| Formula | Symmetry | Functional | Band center of the strongest IR absorption [cm-1] | Highest infrared intensity among the vibrational modes [km/mol] | Total IR intensity [km/mol] | Maximum polar-mode LO frequency ω_LO [cm-1] |
|---|---|---|---|---|---|---|
| SrCaSeS | R3m | r2SCAN+rVV10 and r2SCAN | 201 | 769 | 1303 | 300 |
| KNaGdTaO₅ | P4/nmm, #129 | r2SCAN and HSE06 | 331 | 1840 | 5414 | 845 |
| La11Y5O24 | C2 | r2SCAN | 276 | 4417 | 36030 | 560 |
| elpasolite cesium sodium yttrium chloride | - | r2SCAN+rVV10 and r2SCAN | 276 | 934 | 1461 | 314 |
| Ca₂AlRuO₆ | C2/m, #12 | r2SCAN and HSE06 | 334 | 2011 | 12489 | 820 |
| ZnNiTiO4 | Imma | r2SCAN+U and HSE06 | 272 | 1773 | 6725 | 756 |
| BaSr2CaS4 | P2/m | r2SCAN+rVV10 and r2SCAN | 159 | 657 | 3056 | 303 |
| SnGeMoO₆ | P4₂nm, #102 | r2SCAN and HSE06 | 434 | 3066 | 9193 | 775 |
| Nd4S3Br6 | C2/c | r2SCAN+rVV10 and r2SCAN | 238 | 970 | 3595 | 333 |
| CsNdZnTe₃ | Cmcm, #63 | r2SCAN+rVV10 and r2SCAN | 105 | 247 | 894 | 193 |
| CaAu₂F₁₂ | C2, #5 | r2SCAN+rVV10 and r2SCAN | 569 | 530 | 2465 | 677 |
| double perovskite bismuth nickel manganese oxide | P2₁/c, #14 | r2SCAN+U and HSE06 | 411 | 1339 | 11193 | 628 |